[HSE06 hybrid DFT] S2Te4Zr3 (P3m1, trigonal): calculated electronic band gap = 0.00 eV
[r2SCAN meta-GGA] Al8Cr4La (I4/mmm, tetragonal): elastic tensor component C11 = 222 GPa, elastic tensor component C12 = 25.7 GPa, elastic tensor component C13 = 40.6 GPa, elastic tensor component C33 = 178 GPa, elastic tensor component C44 = 86.4 GPa, elastic tensor component C66 = 67.1 GPa